First-principles data

MgNiO2 (R-3m) (-1.2% biaxial strain in the (0001) plane) was studied in rigid-ion Morse (force field), where its energy relative to the unstrained cell equals 3.173 meV/atom and its mean in-plane stress, positive in tension equals -4.619 GPa.